Calculated properties

m-ZrO$_2$ (-111) slab in vacuum (P21/c, 6 cation layers), with 2 H2O taken up on each face, doped with 2 Gd for Zr and 1 O vacancy per 44 Å² cell, dopants in the middle layers; r²SCAN+rVV10 (remark: not checked against measurements; sensitive to the arrangement of H); size of the change in the vacuum-level discontinuity caused by doping 0.47 eV
m-HfO$_2$ (-111) slab in vacuum (P21/c, 6 cation layers), with 2 H2O taken up on each face, doped with 2 Al for Hf and 1 O vacancy per 44 Å² cell, dopants in the middle layers; r²SCAN on r²SCAN+rVV10 geometries (remark: not checked against measurements; sensitive to the arrangement of H); size of the change in the vacuum-level discontinuity caused by doping 0.04 eV